Computed values

* Sr2HfZrO6 [I4/m]: SevenNet-l3i5+D3(BJ) (machine-learned potential) (remark: doubtful: the cell and its end members may not have kept one structure) excess enthalpy over a mechanical mixture of I4/mcm SrZrO3 and I4/mcm SrHfO3 -0.346 meV/atom